Calculated properties

Calculations on Na<sub>3</sub>Ta<sub>6</sub>W<sub>8</sub>H<sub>15</sub> [I4/mmm] with r2SCAN yield a calculated band gap E<sub>g</sub> of 0.00 eV.
Calculations on Ca<sub>3</sub>Fe<sub>9</sub>O<sub>16</sub> [Cm] with r2SCAN+U (remark: the magnetic order is undecided) yield a largest local moment of 4.01 Bohr magnetons, a volume magnetization μ<sub>0M</sub> of 0.56 T and a FM stabilisation energy against the most favourable competing order of -33 meV per magnetic atom.
Calculations on EuZr2NbN4 [P63/mmc] with r2SCAN yield a ΔE<sub>f</sub> of -1.64 eV atom⁻¹.
With r2SCAN, we obtain for CsCeCdSe3 [Cmcm] a shear modulus G of 13 GPa and an E of 32 GPa.